Calculated properties

Crystal; Space group; System; Functional; Remark; Result
C; Fd-3m; S on C's site next to interstitial C, charge +1, spin 1/2, about C1 symmetry, nucleus: C with 3 C at 1.43 to 1.53 Å and 1 S at 1.65 Å, 2.19 Å from the atom with the most spin; PBEsol on HSE06 geometries; -; "A_iso(¹³C) 58.1 MHz; b(¹³C) (where A∥ = a + 2b) 4.55 MHz; N↑ − N↓ in the atom's Voronoi cell 0.038 electrons"
4H-SiC; -; chlorine substitutional on carbon next to a titanium substitutional on silicon (ClC–TiSi), 4H polytype, charge +2, spin 1/2, on the quasi-cubic site of C and the quasi-cubic site of Si, about Cs symmetry, nucleus: C with 4 Si at 1.86 to 1.89 Å, 4.02 Å from the atom with the most spin, mean of 2 alike; r2SCAN on HSE06 geometries; in a test radical the isotropic part was over 25% off the all-electron value; "A_iso(¹³C) 17.5 MHz; b(¹³C) (where A∥ = a + 2b) 1.05 MHz"